DFT results

intermetallic CoPtNi (11-20) in P3m1, 6.6 Å thick layer by r²SCAN -> magnetic moment 1.09 μ_B/atom
Ni2H in R-3m by GGA-PBE -> magnetic moment 0.14 μ_B/atom
intermetallic Ru3Co (001) in C2/m, 9.1 Å thick layer by DFT-LDA -> magnetic moment 0.19 μ_B/atom
intermetallic TiCu2, film, in (001) orientation,, film thickness ~9 Å, plane indexed on the ordered lattice, Co replacing the outermost Cu atoms by optB88-vdW -> magnetic moment 0.14 μ_B/atom
Co2Sb (cobalt antimonide) in P4/nmm, (100) slab, 9.3 Å thick layer by GGA-PBEsol -> magnetic moment 0.67 μ_B/atom
ZrTiCoSi2 (zirconium titanium cobalt silicide) in I-4m2, (100) slab, 7.6 Å thick layer by GGA-PBEsol -> magnetic moment 0.15 μ_B/atom
intermetallic Fe2CoNi in P4/mmm by GGA-PBE (remark: doubtful: the cell's symmetry or starting geometry may have kept it from a lower structure) -> magnetic moment 1.94 μ_B/atom
Co, film, in (001) orientation,, approximately 14 Å thick by GGA-PBE -> magnetic moment 1.64 μ_B/atom
Tc, film, in (0001) orientation,, ≈9 Å thick, Tc → Fe substitution at the outermost Tc sites by DFT-LDA -> magnetic moment 1.42 μ_B/atom
intermetallic CoAg (11-20) in P-6m2, 4.1 Å thick layer by GGA-PBE -> magnetic moment 0.92 μ_B/atom
TiRuO4 (titanium ruthenium oxide) in Cmmm by GGA-PBE -> magnetic moment 0.22 μ_B/atom
ZrVTe8 (zirconium vanadium telluride) in P422 by TPSS -> magnetic moment 0.08 μ_B/atom
intermetallic MnFeCo in I4mm by GGA-PBEsol -> magnetic moment 1.97 μ_B/atom
Mn2SO3 in Pmc21 by GGA-PBEsol -> magnetic moment 1.00 μ_B/atom
MgCuClBr3 in Cm by DFT-LDA -> magnetic moment 0.00 μ_B/atom
Cr2Cl3Br3 in R3, freestanding sheet, 2L by DFT-LDA -> magnetic moment 0.75 μ_B/atom
Ti3O5 in Cmcm, (001) surface, 9.9 Å film by GGA-PBE -> magnetic moment 0.03 μ_B/atom
intermetallic NiCu (110) in C2/m, 4.7 Å thick layer by WC -> magnetic moment 0.23 μ_B/atom
VNbO4 (vanadium niobium oxide) in P21/c, (010) slab, 9.4 Å thick layer by r2SCAN+D3(BJ) -> magnetic moment 0.33 μ_B/atom
VO2 (vanadium oxide) in Pnma by GGA-PBEsol -> magnetic moment 0.33 μ_B/atom
intermetallic CoNiCu (100) in I4mm, 6.2 Å thick layer by r²SCAN -> magnetic moment 0.90 μ_B/atom
fcc Fe (001) in Fm-3m, 3.5 Å thick layer by GGA-PBEsol (remark: not the ground state) -> magnetic moment 2.80 μ_B/atom
LuTiB2O6 in R-3 by SCAN -> magnetic moment 0.10 μ_B/atom
Co2Ge (cobalt germanide) in Pnma, (010) slab, 5.7 Å thick layer by GGA-PBEsol -> magnetic moment 0.73 μ_B/atom